Computed values

According to r²SCAN, VNiPd (C2/m, #12) has a V–Ni nearest-neighbor distance of 2.47 Å and a Ni–Pd nearest-neighbor distance of 2.59 Å.

According to r²SCAN, YbCuGa3 (C2/m) has a ⟨V_Bader⟩(Yb) of 16.7 Å3, a ⟨V_Bader⟩(Cu) of 16.8 Å3 and a ⟨V_Bader⟩(Ga) of 18.5 Å3.

At the r²SCAN level, Li3PdSc3O8 (R-3m) shows a m_e* (∥ ab) of 0.86 m0 and an electron effective mass along [001] of 1.4 m0.

According to r²SCAN, Gd6Zn23 (Fm-3m) has a calculated electronic band gap of 0.00 eV.

At the r²SCAN+U level, LiCuCoF6 (P42nm, #102) shows a magnetic moment per atom of 0.00 μ_B/atom.

At the r²SCAN level, BaSr2Au2 (P4/mbm) shows a dip position in the reflection spectrum of 440 nm and a reflectivity at the dip of 37 %.

According to r²SCAN, Na2ZnS2 (Ibam, #72) has an elastic stiffness C44 of 15.7 GPa, an elastic stiffness C55 of 19.3 GPa and an elastic stiffness C66 of 17.8 GPa.

At the r²SCAN level, Pt4Cu2Ga (P1, #1) shows a D(E_F) with spin-orbit interaction of 0.40 per eV per atom.

At the r²SCAN level, the Mössbauer signal from 119Sn nuclei in SrAuSn2 (P21/m, #11) shows an average isomer shift relative to CaSnO3 or SnO2 of 2.08 mm/s.

At the HSE06 level, LiGa3I4 (I4/mmm) shows a calculated electronic band gap of 1.65 eV.

According to r²SCAN+rVV10, C4H5CoN9 (P21/c, #14) has a ⟨V_Bader⟩(Co) of 9.2 Å3, a ⟨V_Bader⟩(C) of 9.0 Å3, a ⟨V_Bader⟩(N) of 13.6 Å3 and a ⟨V_Bader⟩(H) of 4.6 Å3.

At the r²SCAN level, MnRhPdAl (I-4m2, #119) shows an average interband dielectric loss factor ε″ over the 800–2500 nm band of 35.

At the r²SCAN level, Ti2Pd3In (P-3m1) shows an E_form of -0.57 eV atom⁻¹.

At the r²SCAN level, Tl2Ti3O7 (P21/m, #11) shows a n(O 2p) per atom summed over filled states of 4.9 and an occupied O 2p band center relative to the valence band maximum of -2.35 eV.

At the r²SCAN+U level, Cs3UCl8 (P63mc, #186) shows a magnitude of the U spin magnetic moment with spin-orbit coupling of 0.99 Bohr magnetons and a net spin magnetisation including spin-orbit coupling of 0.91 μB per formula unit.

At the r²SCAN level, CaPd3Bi2 (C2/m, #12) shows a K_0 of 74 GPa.

At the r²SCAN level, Ba2LaPd9 (R-3m) shows a shear modulus of 31.8 GPa, a modulus of elasticity of 86.5 GPa, a ν of 0.36, a density of 9.52 g/cc, a bulk modulus of 102 GPa and a universal elastic anisotropy index of 0.36.

At the HSE06 level, MnTi2SbO8 (Cmmm, #65) shows a size of the largest magnetic moment inside any manganese atomic sphere of 3.36 Bohr magnetons.

At the r²SCAN+rVV10 level, Y6NiBr10 (P-1, #2) shows a V_zz(Ni) of -1.17 ×10²¹ V/m², an EFG asymmetry parameter η at the Ni site of 0.60, an absolute value of the nuclear quadrupole coupling constant of nickel of 4.57 MHz and a highest zero-field quadrupole resonance frequency of the Ni nuclei of 2.41 MHz.

At the r²SCAN level, La2Ir4GeAs3 (P-4m2, #115) shows a DOS at E_F of 0.52 per eV per atom.

At the r²SCAN level, ScMg3Rh4 (R-3m) shows a K_0 of 134 GPa.

According to r²SCAN, ScNi7 (Fm-3m, #225) has a plasma frequency of 4.47 eV, an rms electron group velocity at E_F of 2.81 ×10⁵ m/s, a ρλ of 8.03 ×10⁻¹⁶ Ω m² and a degree of spin polarization of the current of 15 %.

At the r²SCAN+rVV10 level, AgAuSe4 (P21/m, #11) shows an elastic stiffness C44 of 18.3 GPa, an elastic stiffness C55 of 9.7 GPa, an elastic stiffness C66 of 28.7 GPa, an elastic stiffness C15 of 4.7 GPa, an elastic stiffness C25 of 4.2 GPa and an elastic stiffness C35 of 6.1 GPa.

At the r²SCAN level, Li2SrSnS4 (I-42m) shows a band-gap shift per unit pressure of 3.9 meV/GPa, a calculated hydrostatic deformation potential of the gap (dE_g/dlnV) of -0.15 eV, a calculated direct-gap volume deformation potential a_V of -0.15 eV and a bulk modulus of 39.8 GPa.